Calculated properties

| formula | space group | case | functional | electron work function [eV] |
|---|---|---|---|---|
| Sc-Cu-Sn compound ScCuSn | F$\bar{4}$3m | (100) slab | DFT (r2SCAN) | 3.77 |